* hexagonal SrLaGe4 in P6/mmm, hexagonal, (11-20) facet, 8.7 Å thick layer: LDA work function 3.71 eV
* trigonal Hf2ZrCN2 in P-3m1, trigonal, (10-10) facet, 8.4 Å thick layer: PBEsol work function 3.85 eV